When NiPdF4 (space group I41/a) is calculated with r2SCAN+U, the enthalpy of formation is -1.85 eV atom⁻¹.

We ran r2SCAN+rVV10 on hexagonal CdSnAs (space group P63mc, no. 186) and found that its enthalpy of formation is -0.09 eV atom⁻¹.

We ran r2SCAN meta-GGA on orthorhombic Y3MgSn2 (space group Cmcm, no. 63) and found that its enthalpy of formation is -0.67 eV atom⁻¹.

When monoclinic Sb2SiSe5 (space group P21/m, no. 11) is calculated with r2SCAN+rVV10, the enthalpy of formation is -0.34 eV atom⁻¹.

When ScWAs3 (space group P-1) is calculated with r2SCAN+rVV10, the enthalpy of formation is -0.60 eV atom⁻¹.

When monoclinic Sr3Tm2Si5 (space group P21/m, no. 11) is calculated with r2SCAN meta-GGA, the enthalpy of formation is -0.63 eV atom⁻¹.

We ran r2SCAN meta-GGA on monoclinic AlGe (space group P2/c, no. 13) and found that its enthalpy of formation is 0.03 eV atom⁻¹.

We ran r2SCAN meta-GGA on Gd3Y13O24 (space group P1) and found that its enthalpy of formation is -3.84 eV atom⁻¹.

We ran r2SCAN+rVV10 on triclinic NiBBi (space group P-1, no. 2) and found that its enthalpy of formation is -0.09 eV atom⁻¹.

We ran r2SCAN meta-GGA on rhombohedral Ge2TaO6 (space group R-3, no. 148) and found that its enthalpy of formation is -2.18 eV atom⁻¹.

We ran r2SCAN meta-GGA on trigonal Li4O (space group P-3m1, no. 164) and found that its enthalpy of formation is -1.17 eV atom⁻¹.

When triclinic Al2TeS4 (space group P-1, no. 2) is calculated with r2SCAN+rVV10, the enthalpy of formation is -0.84 eV atom⁻¹.